DFT results

hybrid DFT (HSE06) gives Mg at the position of one Hf atom in amorphous HfO2 between Ru(0001) electrodes (2.9 Å from the electrode's outer plane at interface 1, at a site bonded to 5 O + 3 Ru, 10.5×10¹³ per cm²) (remark: one site in one model; run without spin) a number of Bader electrons that the electrode gains from the defect of -0.81 and a Bader charge of the Mg atom of 1.75 e.